{"formula": "Mo(110) (clean surface)", "case": "surface Mo atom (bonded to 10 Mo, and to 2 F of the adsorbate; level with the adsorbate-free surface's top heavy atom; one of 4 alike) beside reacted SF6 (split into S (on Mo) and 6 × F (on Mo)), coverage 0.89 per nm²", "xc": "r2SCAN on r2SCAN+rVV10 geometries", "remark": "other products may be lower", "ground-state q_Bader(Mo) [e]": 0.37, "Bader charge of Mo with the core hole (hole charge included) [e]": -0.04, "highest minus lowest initial-state Mo 3d5/2 core-level shift (CLS) among like atoms [eV]": 0.07}